Simulation summary

We ran DFT-PBEsol on trigonal Ga2 In1 Sb3 in P3m1 and found that its volume is 31 Å³ per atom.